HSE predicts that FeB2 in Pmmn has a DOS near EF (about ±0.4 eV) of 0.110 states/eV per atom. HSE predicts that h-boron nitride in P63/mmc, No. 194 (+3.6% uniaxial strain along [1-100], other dimensions held) has a computed Eg of 5.26 eV. As measured, unstrained BN (h-BN, P63/mmc) has a band gap of 6.1 eV. r²SCAN predicts that CuAgSrSi2 in I-4m2, No. 119 has a ρ0λ along c of 11.04 10⁻¹⁶ Ω m². PET-OMat-S (machine-learned potential) predicts that AgCuB2S2Se2 in C2, No. 5 has a mean atomic volume of 16.8 Å3/atom. r²SCAN gives Sn2HfSr2BaO9 in P3m1, No. 156 (remark: without LO-TO splitting) a highest phonon wavenumber at q = 0 (without LO–TO splitting) of 827 1/cm. HSE gives AlPt4Ti in Cmmm, No. 65 (+1% biaxial strain in the (001) plane) a computed Eg of 0.00 eV. r²SCAN predicts that VTa2N3 in Ima2, No. 46 has a DOS near EF (about ±0.4 eV) of 0.228 states/eV per atom. optB88-vdW gives AlIr3V2 in P4/mmm, No. 123 (remark: doubtful: it includes the strain energy of another functional's geometry) a ΔEf of -0.63 eV/atom. GGA-PBEsol predicts that Al4CoAg3 in P4/mmm, No. 123 (remark: without LO-TO splitting) has a highest phonon wavenumber at q = 0 (without LO–TO splitting) of 357 1/cm. r²SCAN gives Cr2Sr2OSe2F2 in I4/mmm, No. 139 (at 12 GPa) (remark: doubtful: two programs disagree under PBEsol) a cell parameter along the c axis of 16.93 Å. r²SCAN predicts that SnHf2S3Se3 in P3m1, No. 156 has an electron effective mass m* of 0.48 m0. DD-r2SCANH+SOC gives ZnSb2 in Pna21, No. 33 a computed Eg of 1.23 eV. HSE gives InNaRb2F6 in I4/m, No. 87 a computed Eg of 7.74 eV. r2SCAN+rVV10 gives AgCu2Ru3 in P3m1, No. 156 a magnetic moment of 0.20 μB per atom. HSEsol predicts that Ti4Zn in I4/mmm (-2.4% biaxial strain in the (100) plane) has a computed Eg of 0.00 eV. mBEEF predicts that LiC2O2 in C2/m (+2% biaxial strain in the (010) plane) has a mean atomic volume of 11.3 Å3/atom. MACE-MPA-0 (machine-learned potential) predicts that ZnCo2HfGe2 in P-3m1, No. 164 (remark: without LO-TO splitting) has a highest phonon wavenumber at q = 0 (without LO–TO splitting) of 244 1/cm. GGA-PBEsol predicts that CoFeCrGe in F-43m, No. 216 (remark: doubtful) has a ΘD (elastic) of 467.4 K. GGA-PBEsol gives In2V3TiHf2C2 in Fmmm, No. 69 an aggregate shear-wave velocity VS of 3.011 km s⁻¹ and a ΘD (elastic) of 406.6 K. PET-OMAD-S (machine-learned potential) predicts that Mo3WNb2 in Cmm2, No. 35 has a mean atomic volume of 16.1 Å3/atom. GGA-PBEsol predicts that SrYAgSeTe2 in Cmcm has an incompressibility of 47 GPa. MACE-MPA-0 (machine-learned potential) predicts that HfCd6O8 in Fm-3m, No. 225 has a lowest zone-centre optic mode frequency (negative when imaginary) of 54.44 1/cm. GGA-PBEsol predicts that Cu4PtHf in F-43m, No. 216 has a ΔEf of -0.41 eV/atom. r²SCAN predicts that Sr3SSe2 in Immm, No. 71 has a mean atomic volume of 29.8 Å3/atom.